| formula | symmetry | case | method | remark | net moment [μB per atom] | expt. |
|---|---|---|---|---|---|---|
| tetragonal Sm2SbO2 | I4/mmm | - | MS1 | - | 2.0 | - |
| cubic ErPtSb | F-43m | - | SOGGA11 | - | 0.9 | - |
| hexagonal Mo3Rh2Co | P-6m2 | 2 GPa | DFT-LDA | - | 0.1 | - |
| orthorhombic Mn2OsSi | Pmmm | ε_biax = +2.4% in the (100) plane | DFT-LDA | doubtful | 0.5 | - |
| cubic Ni2In | Fd-3m | with the lattice vectors of Cu2In | PBEsol+SOC | - | 0.0 | - |
| tetragonal PtCo2Pd | P4mm | with the lattice vectors of FeCo2Pd | vdW-DF-cx | - | 1.0 | - |
| CuPbF6 | R-3 | - | GGA-PBEsol | - | 0.1 | - |
| tetragonal MnIn2 | P4/mmm | - | HSE | - | 1.3 | - |
| trigonal Cr2MoRh9 | P-3m1 | - | r²SCAN-L | - | 0.3 | - |
| cubic NiV | Pm-3m | with the lattice vectors of MoV | DFT-LDA | - | 0.6 | - |
| Pd2CoAu | P4/mmm | - | WC | - | 0.6 | - |
| VPt | Pm-3m | on the lattice of VRu | r²SCAN | - | 1.2 | - |
| Au2RuBr6 | R-3 | - | r²SCAN+rVV10 | - | 0.2 | - |
| cubic MnCu4In | F-43m | uniaxially strained by +3% along [110] | GGA-PBEsol | - | 0.7 | - |
| tetragonal Ba2CrO4 | I4/mmm | with the lattice vectors of Ba2MoO4 | AM05 | - | 0.3 | - |
| VZr2TiN4 | Cmmm | - | mTASK | doubtful | 0.2 | - |
| α-O | C2/m | 6 GPa | BLYP+D3 | - | 1.0 | - |
| monoclinic Fe2CoB2 | P2/m | - | r²SCAN | - | 1.3 | - |
| ZrCrAu8 | P4/m | - | WC | - | 0.3 | - |
| monoclinic Mg2Sc2MoWO8 | C2/m | uniaxially strained by -0.75% along [010] | r²SCAN | not the ground state | 0.0 | - |
| orthorhombic ScFeO3 | Amm2 | - | HSE | not the ground state | 1.0 | - |
| CoFI | P21/m | - | rVV10 | - | 1.0 | - |
| trigonal Ru2Al | P-3m1 | with the lattice vectors of Cu2Al | r²SCAN | - | 0.4 | - |
| NiZrO3 | R-3 | +1.5% biaxial strain in the (10-10) plane | r²SCAN | - | 0.4 | - |
| D022 Mn3Ge | - | - | WC | not the ground state | 1.2 | saturation moment per atom 0.23 μB (D0_22, 298 K, composition Mn3.4Ge) |
| FePt2Ni | P4/mmm | -2.25% uniaxial strain along [001], other dimensions held | DFT-LDA | - | 1.1 | - |
| cubic Ni7Hg | Fm-3m | - | optB88-vdW | - | 0.4 | - |
| monoclinic Li3EuBi2S6 | C2/m | - | BEEF-vdW | - | 0.5 | - |
| tetragonal ReFe2Ni | P4/mmm | 2.5 GPa | r²SCAN | - | 0.9 | - |
| tetragonal LaTi5Al4 | P4/mmm | with the lattice vectors of LaSc5Al4 | GGA-PBEsol | doubtful | 0.2 | - |
| tetragonal CrFe2ScN | P4/mmm | - | HSE | - | 0.6 | - |
| triclinic AgMnInTe3 | P1 | ε_biax = -3% in the (100) plane | GGA-PBEsol | - | 0.0 | - |